{"formula": "cubic SrO(100) with a body-centered tetragonal In(110) overlayer, coincidence cell 2", "xc": "r2SCAN+rVV10", "remark": "this method failed a lab check: work of separation", "work of separation W_sep [J m-2]": 0.635}